{"formula": "CCHCCHCO* → CHCCHC* + CO* on Ru(0001)", "xc": "r2SCAN+rVV10//rev-vdW-DF2", "remark": "the same calculation in rev-vdW-DF2 missed its lab check", "transition-state energy relative to the adsorbed reactant [eV]": 0.99}
{"formula": "dissociation of Al(acac)* into Al* and acac* on Rh(211)", "case": "acac: acetylacetonate", "xc": "RPBE//rev-vdW-DF2", "transition-state energy relative to the adsorbed reactant [eV]": 1.82}
{"formula": "reaction Mo((CH3)3CN)(N(CH3)2)2* → Mo(N(CH3)2)2* + (CH3)3CN* on Mo(111)", "xc": "RPBE//rev-vdW-DF2", "transition-state energy relative to the adsorbed reactant [eV]": 0.16}
{"formula": "the reaction BNB* → BN* + B* on Ir(111)", "xc": "r2SCAN+rVV10//rev-vdW-DF2", "remark": "the same calculation in rev-vdW-DF2 missed its lab check", "transition-state energy relative to the adsorbed reactant [eV]": 1.62}